Simulation summary

Calculations on an In atom (bonded to 5 O and 1 H; to 5 O without the defect; 2.16 Å from the defect) at interstitial H (charge -1; as H on metal; nearest metals In at 1.9 Å, Zn at 2.0 Å, In at 2.2 Å, In at 3.0 Å and In at 3.4 Å) in amorphous indium-zinc oxide (1:1 In:Zn) with LAK on r2SCAN geometries (remark: such values missed their lab check, which had only other elements; a learned potential made the glass; usually not the lowest form at this charge; includes a lasting rearrangement of the glass) yield a quadrupole coupling C_Q of ¹¹⁵In of -188 MHz.
Calculations on an In atom (bonded to 5 O at 2.03 to 2.32 Å) (the lower in coupling of 2 such) in amorphous indium-gallium oxide (1:1 In:Ga) (melt-quench model no. 7, without defects) with LAK on r2SCAN geometries (remark: such values missed their lab check, which had only other elements; a learned potential made the glass) yield a quadrupole coupling C_Q of ¹¹⁵In of -130 MHz.
With r²SCAN, we obtain for an In atom (bonded to 6 O; 3.70 Å from the defect) at interstitial H (charge -1; as a hydroxyl; nearest metals Ga at 2.5 Å, Ga at 2.6 Å, In at 2.7 Å, In at 3.2 Å and Ga at 3.2 Å) in amorphous In-Ga oxide (In:Ga = 1:2) (remark: such values missed their lab check, which had only other elements; a learned potential made the glass; metals trap two of the electrons, and in HSE06 such forms are almost never as stable as charge +1) a quadrupole coupling C_Q of ¹¹⁵In of -129 MHz and a field-gradient asymmetry η of 0.37.
With r²SCAN, we obtain for an In atom (bonded to 5 O; to 6 O without the defect; 2.28 Å from the defect) at an O vacancy (charge 0; the missing O was bonded to 3 In; nearest metals In at 1.6 Å, In at 1.9 Å, In at 2.3 Å, In at 3.3 Å and In at 3.5 Å) in amorphous indium-gallium oxide (2:1 In:Ga) (remark: such values missed their lab check, which had only other elements; a learned potential made the glass) a quadrupole coupling C_Q of ¹¹⁵In of -100 MHz and a field-gradient asymmetry η of 0.89.
Calculations on an In atom (bonded to 4 O; 3.76 Å from the defect) at an O vacancy (charge +2; the missing O was bonded to 3 In; nearest metals In at 2.1 Å, In at 2.2 Å, In at 2.5 Å, In at 3.4 Å and In at 3.8 Å) in In2O3 with an amorphous structure with r²SCAN (remark: such values missed their lab check, which had only other elements; a learned potential made the glass) yield a quadrupole coupling C_Q of ¹¹⁵In of -108 MHz and a field-gradient asymmetry η of 0.69.
With LAK on r2SCAN geometries, we obtain for an In atom (bonded to 5 O at 2.04 to 2.24 Å) in amorphous In-Ga-Zn-O (In:Ga:Zn = 1:3:2) (melt-quench model no. 8, without defects) (remark: such values missed their lab check, which had only other elements; a learned potential made the glass) a quadrupole coupling C_Q of ¹¹⁵In of 253 MHz.
With HSE06 on r2SCAN geometries, we obtain for an In atom (bonded to 6 O; to 5 O without the defect; 3.07 Å from the defect) at an O vacancy holding one H (charge +1; as H on metal; the missing O was bonded to 4 In; nearest metals In at 2.1 Å, In at 2.3 Å, In at 2.3 Å, In at 2.5 Å and In at 3.1 Å) in amorphous In-Ga-Zn-O (In:Ga:Zn = 3:1:1) (remark: such values missed their lab check, which had only other elements; a learned potential made the glass) a quadrupole coupling C_Q of ¹¹⁵In of 223 MHz.
With LAK on r2SCAN geometries, we obtain for an In atom (bonded to 5 O at 2.06 to 2.30 Å) (the higher in coupling of 2 such) in amorphous In-Zn oxide (In:Zn = 5:1) (defect-free, quenched sample 5) (remark: such values missed their lab check, which had only other elements; a learned potential made the glass) a quadrupole coupling C_Q of ¹¹⁵In of 213 MHz.
Calculations on an In atom (bonded to 6 O; 3.15 Å from the defect) at interstitial H (charge +1; as a hydroxyl; nearest metals In at 2.6 Å, Ga at 2.6 Å, In at 2.7 Å, In at 3.1 Å and In at 3.2 Å) in amorphous In-Ga-Zn oxide (In:Ga:Zn = 2:1:3) with r²SCAN (remark: such values missed their lab check, which had only other elements; a learned potential made the glass; includes a lasting rearrangement of the glass) yield a quadrupole coupling C_Q of ¹¹⁵In of 264 MHz and a field-gradient asymmetry η of 0.76.
Calculations on an In atom (bonded to 6 O at 2.10 to 2.28 Å) in amorphous indium-zinc oxide (1:2 In:Zn) (melt-quench model no. 5, without defects) with LAK on r2SCAN geometries (remark: such values missed their lab check, which had only other elements; a learned potential made the glass; the sign means little, as η is near 1) yield a quadrupole coupling C_Q of ¹¹⁵In of 110 MHz.
With HSE06 on r2SCAN geometries, we obtain for an In atom (bonded to 6 O; 3.78 Å from the defect) at an O vacancy holding one H (charge -1; as H on metal; the missing O was bonded to 1 In, 1 Ga and 2 Zn; nearest metals Ga at 1.5 Å, Zn at 1.9 Å, In at 2.0 Å, Zn at 2.7 Å and Zn at 2.8 Å) in amorphous In-Ga-Zn-O (In:Ga:Zn = 5:1:6) (remark: such values missed their lab check, which had only other elements; a learned potential made the glass; it may ionize in a larger cell; metals trap two of the electrons, and in HSE06 such forms are almost never as stable as charge +1) a quadrupole coupling C_Q of ¹¹⁵In of 192 MHz.
Calculations on an In atom (bonded to 5 O and 1 H; to 6 O without the defect; 2.23 Å from the defect) at an O vacancy holding two H (charge +2; as one H on metal and a hydroxyl; the missing O was bonded to 3 In and 1 Ga; nearest metals In at 2.1 Å, In at 2.2 Å, Ga at 2.4 Å, In at 2.4 Å and Ga at 3.7 Å) in amorphous In-Ga-Zn oxide (In:Ga:Zn = 3:2:1) with HSE06 on r2SCAN geometries (remark: such values missed their lab check, which had only other elements; a learned potential made the glass) yield a quadrupole coupling C_Q of ¹¹⁵In of 204 MHz.
Calculations on an In atom (bonded to 6 O; 3.71 Å from the defect) at an O vacancy (charge +2; the missing O was bonded to 3 In and 1 Ga; nearest metals In at 2.2 Å, Ga at 2.2 Å, In at 2.3 Å, In at 2.5 Å and In at 3.3 Å) in amorphous indium-gallium oxide (3:1 In:Ga) with r²SCAN (remark: such values missed their lab check, which had only other elements; a learned potential made the glass; the structure isn't a minimum in HSE06) yield a quadrupole coupling C_Q of ¹¹⁵In of 188 MHz and a field-gradient asymmetry η of 0.71.
Calculations on an In atom (bonded to 5 O at 2.06 to 2.28 Å) in amorphous indium-zinc oxide (2:1 In:Zn) (melt-quench model no. 4, without defects) with r2SCAN with semicore states (remark: such values missed their lab check, which had only other elements; a learned potential made the glass; the sign means little, as η is near 1) yield a quadrupole coupling C_Q of ¹¹⁵In of -215 MHz.
Calculations on an In atom (with a share of the trapped electrons; neighbours O at 2.24, 2.29 and 2.39 Å; nearest metal Zn at 3.03 Å; 4.14 Å from the defect) at interstitial H (charge -1; as a hydroxyl; nearest metals Ga at 2.4 Å, Ga at 2.4 Å, Zn at 2.6 Å, Ga at 3.2 Å and Ga at 3.3 Å) in amorphous InGaZnO4 generated with a cooling rate of 3 K/ps with r²SCAN (remark: such values missed their lab check, which had only other elements; a learned potential made the glass; it may ionize in a larger cell; metals trap two of the electrons, and in HSE06 such forms are almost never as stable as charge +1) yield a quadrupole coupling C_Q of ¹¹⁵In of 385 MHz and a field-gradient asymmetry η of 0.35.
Calculations on an In atom (neighbours O at 2.08, 2.10, 2.17 and 2.27 Å; H at 1.81 Å; nearest metal Zn at 3.22 Å; 1.81 Å from the defect) at an O vacancy holding two H (charge +2; as one H on metal and a hydroxyl; the missing O was bonded to 1 In and 3 Zn; nearest metals In at 1.9 Å, Zn at 2.2 Å, Zn at 2.2 Å, Zn at 2.3 Å and In at 3.3 Å) in amorphous In-Zn oxide (In:Zn = 1:3) with LAK on r2SCAN geometries (remark: such values missed their lab check, which had only other elements; a learned potential made the glass) yield a quadrupole coupling C_Q of ¹¹⁵In of -260 MHz and a field-gradient asymmetry η of 0.13.